hydroxylated (101) surface of α-cristobalite SiO2 with 4.9 single silanol groups nm⁻², etch step H(g) → H (on its neighbour O), with none of the surface's bonds parted, though O-Si is stretched to 2.3 Å (the first reaction of H• near the Si-O back bond of (*O)2(*S)SiF; S in place of one of the site's O neighbours), 1.63 nm² cell / RPBE//r2SCAN+rVV10 (remark: r2SCAN+rVV10 missed its lab check on barriers; another bond may react more easily; semilocal DFT tends to lower or remove radicals' barriers) / activation energy from the adsorbed state 1.44 eV / E_TS − E_separated reactants 1.50 eV / E_a,rev 0.66 eV / overall activation barrier (maximum energy increase from any state to a subsequent one) 1.50 eV
Mo/Al(111) (single adatom, 3% biaxial tensile strain) / DFT-PBEsol (remark: the same calculation in r2SCAN+rVV10 missed its lab check on metal adatoms; functionals disagree on its spin) / energy of adsorption from the free atom (negative for stable adsorption) -4.229 eV
ceria (CeO2), Ni_{Ce} / DFT-HSE06 (remark: less sure for a partly filled d or f shell; r2SCAN misplaces the host's 4f levels; the host's gap may be too narrow; this method missed its lab check) / (+5/+3) CTL above the VBM 1.02 eV / (+5/+3) CTL below the CBM 2.61 eV / (-1/-2) CTL above the VBM 2.07 eV / (-1/-2) CTL below the CBM 1.56 eV
second intermediate in the aqueous cleavage of the Ga-O bond of Ga(OH)2(H2O)-OSi(OH)3 (a cluster model of a silicate of Ga) by HF, 3 further explicit waters, etchant at 1 mol/L, a path on which the metal first binds the new group; at this point: with the bond whole and a new group other than water on the metal / ωB97M-V/SMD//B3LYP-D4 / Wiberg bond order between the central Ga and the leaving O 0.35 / central Ga atomic charge (IAO) 1.39 e / partial charge on the leaving oxygen from intrinsic atomic orbital analysis -0.85 e / WBI of the newly formed Ga–F bond 0.56
ferroelectric orthorhombic hafnium oxide, Sr_{Hf}, net spin 1 μB at charge -1 and 0 μB at charge -2 / DFT-HSE06 (remark: one charge is never the lowest (negative U); from an extrapolated curve; such values missed their lab check) / Franck–Condon energy E_FC in final charge state -1, from the ground-state geometry of initial charge state -2 1.23 eV / Huang-Rhys parameter for charge state -1, from the relaxed geometry of charge state -2 36
4H-SiC (space group P63mc), P on C's site next to P on Si's site, 4H polytype, charge +1, spin 1/2, on the hexagonal site of C and the quasi-cubic site of Si, about Cs symmetry, nucleus: P with 3 C at 1.79 to 1.80 Å and 1 P at 2.20 Å, part of the defect and with the most spin / DD-PBE0 on HSE06 geometries (remark: this charge is never the stable one) / net spin within the atom's Voronoi cell 0.254 electrons
cleavage of the Si–Sn bond by aqueous HF2⁻ in the SiH2(OH)-SnH3 cluster model of SiGeSn, 3 further explicit waters, etchant at 1 mol/L, associative path / ωB97M-V/C-PCM//B3LYP-D4 (remark: this method missed its lab check; no saddle was found, so a constrained structure stands in for it) / Gibbs energy of activation Δ‡G for TS1 measured from the isolated reactants (formation of the Si-F bond, 25 °C) 41.6 kJ/mol
second intermediate (IM2) in Si-N bond cleavage by H3PO4(aq) in silicon nitride modeled as the cluster Si(NH2)2(OH)-NHSiH3, 6 further explicit waters, etchant at 1 mol/L, associative path; at this point: adduct / ωB97M-V/SMD//B3LYP-D4 / Wiberg bond order between the central Si and the leaving N 0.77 / central Si atomic charge (IAO) 1.78 e / partial charge on the leaving nitrogen from intrinsic atomic orbital analysis -1.17 e
monoclinic ZrO2 (space group P21/c), As on O's site, on the O site with 3 Zr neighbours at a mean 2.09 Å, net spin 0 μB at charge +7 and 1 μB at charge +6 / DD-r2SCAN (remark: it has rearranged away from the named sites; one charge is never the lowest (negative U); an unsure charge correction) / (+7/+6) CTL above the VBM 2.75 eV / (+7/+6) CTL below the CBM 3.26 eV
gaseous V(SiMe3)Cl3⁺, rearranged, cation of: trichloro(trimethylsilyl)vanadium / ωB97M-V//ωB97X-D3(BJ) / multiplicity of the electronic ground state 3
initially bare Si(111), with adatoms and rest atoms (2×2), after adsorbing 3.9 HCl per nm², removal of one surface atom as SiCl4(g), 1.53 nm² cell / r2SCAN+rVV10 (remark: not checked against measurements; a rebuilt layer, which a real surface needn't reach; an upper bound) / minimum removal energy over the sites sampled, any ligands coming from the surface 6.71 eV
amorphous multicomponent oxide with In, Ga and Zn cations in a mole ratio of 5:1:3, O atom (bonded to 2 In, 1 Ga and 1 Zn at 1.97 to 2.33 Å), defect-free, quenched sample 5 / LAK on r2SCAN geometries (remark: such values missed their lab check; a learned potential made the glass) / ¹⁷O C_Q 2.17 MHz
wurtzite GaN (space group P63mc), Be on Ga's site next to interstitial F, in its lowest form at each charge / DFT-HSE06 (remark: the pair may not be bound; not checked against measurements) / lowest principal value of the elastic dipole tensor for q = -2, E_F = E_VBM (positive = expansive) -0.2 eV / middle eigenvalue of the elastic dipole tensor, charge state -2, E_F at the valence band maximum (positive for lattice expansion) 1.9 eV / P_1 in the -2 charge state for E_F = E_v (elastic dipole principal values ordered P_1 ≥ P_2 ≥ P_3, positive for dilatation of the crystal) 19.6 eV
amorphous Si2N2O surface carrying 1.7 NH2, 3.4 OH and 3.4 NH per nm², with 0.8 HF per nm² adsorbed, 1.18 nm² cell / r2SCAN+rVV10 (remark: a rebuilt layer, which a real surface needn't reach; one patch of a glass that a learned potential made; the starting surface has a lower form) / mean QTAIM (Bader) atomic charge in the starting surface, surface Si subsequently bonded to 1 added F 3.25 e / avg. Bader partial charge, surface Si carrying 1 added F, after modification 3.29 e / mean length of the intact back bonds to N, O before the modification (surface Si bonded to 1 F of the added atoms) 1.700 Å / mean length of the intact back bonds to N, O after the modification (surface Si bonded to 1 F of the added atoms) 1.689 Å
atomic N adsorbed on β-Si3N4(10-10) with 4.5 NH2 and 4.5 NH per nm², coverage 0.76 per nm², reacted: N2H2 (with NH2 from the surface, on Si) / r2SCAN+rVV10 (remark: not checked against measurements; other products may be lower) / adsorption energy of the reacted state relative to the gas-phase molecule (negative if exothermic) -2.50 eV
NiSi (space group Pnma), free-standing 1.11 nm thick (001) film, 16 atomic layers, both faces Si-terminated and cut 0.59 Å above the next Ni layer, with 5.9 Cl atoms/nm² adsorbed in an ordered layer on the top face, 300 K, current along [100] / RPBE on rescaled r2SCAN geometries (remark: not checked against measurements) / ballistic conductance per unit width 6.32 G₀/nm / ballistic electrical conductance divided by cross-section area 0.433 ×10¹⁵ S/m² / ratio of ballistic conductance per cross-sectional area to that of the bulk 0.679 / conductivity ratio σ/σ_bulk assuming equal, constant relaxation times 0.414 / G_bal/G_bal,clean along the same crystal direction 1.04